Calculated properties

Formula; Space group; Case; Functional; Remark; B0 [GPa]
Cr2NiB2; Immm; -; MACE-MPA-0 (machine-learned potential); -; 275
InGaAs2; P3m1, no. 156; (2,2) superlattice; DFT (PBEsol); -; 60
ScCu2Ga3; P6/mmm, no. 191; -; PET-OMAD-S (machine-learned potential); -; 98
Mo2IrCo; I4/mmm, no. 139; -; DFT (PBEsol); -; 310
TiNiIn; P63/mmc, no. 194; -; MACE-MPA-0 (machine-learned potential); -; 126
Cs2AuCuSe2; C2/m, no. 12; -; DFT (PBEsol); -; 16
Rb2CuAuC4; P4/mmm, no. 123; (1,1) superlattice; AM05; -; 32
CuNiO2; Pmmm, no. 47; (3,3) superlattice; DFT (PBEsol); -; 186
Mo4IrRhCo2; P4/nmm, no. 129; (2,2) superlattice; PET-OMat-S (machine-learned potential); -; 255
Cu10AlIn; P-62m, no. 189; (1,1) superlattice; MACE-MPA-0 (machine-learned potential); -; 123
CrB-type NiB; -; -; PET-OMat-S (machine-learned potential); -; 258
MnRhCoAl; F-43m, no. 216; -; DFT (PBEsol); -; 211
ZnCoPd6; P-6m2, no. 187; (1,1) superlattice; SevenNet-l3i5 (machine-learned potential); -; 171
TiNbMoCu; Pmmm, no. 47; (1,1) superlattice; PET-OMat-S (machine-learned potential); -; 160
Zr2Mn2Co2SnPb; P-4m2; 1 + 1 superlattice; PET-OMat-S (machine-learned potential); not the ground state; 140
Mg3ZnSe4; P-43m; -; vdW-DF2; -; 44
Rh2PtTi2Al2; P21/m, no. 11; (2,2) superlattice; PET-OMat-S (machine-learned potential); -; 155
LiCo2Si; Fm-3m, no. 225; -; DFT (PBEsol); -; 191
Ir4In3Pb3; P2/c, no. 13; (2,2) superlattice; PET-OMAD-S (machine-learned potential); -; 124
Co2Ir2Rh; P4/n, no. 85; (2,2) superlattice; PET-OMat-S (machine-learned potential); -; 207
CsKV2N4; F-43m, no. 216; -; SevenNet-0 (machine-learned potential); -; 108
Nb5RuSiGe; Pmm2; 1 + 1 superlattice; DFT (PBEsol); -; 210
ZrTiIr4Cu2; P4/mmm, no. 123; (1,1) superlattice; PET-OMat-S (machine-learned potential); -; 219
Nb4Se3S3; P-1; 2 + 2 superlattice; PET-MAD-S 1.6 (machine-learned potential); -; 83